Crystal  Symmetry  Method  ε2 at 0.5 eV excluding the intraband (Drude) term  ε2 at 0.75 eV excluding the intraband (Drude) term  ε2 at 1 eV excluding the intraband (Drude) term  ε2 at 1.25 eV excluding the intraband (Drude) term  ε2 at 1.5 eV excluding the intraband (Drude) term  ε2 at 2 eV excluding the intraband (Drude) term
PdInGe  F-43m  r2SCAN  20  15  13  15  16  23